Simulation summary

LuAlO3 [Imma], neutral Lu vacancy, 40-atom cell
functional: PBEsol
total spin moment per cell: 2.967 μ_B
largest local magnetic moment (spin contribution): 0.524 μ_B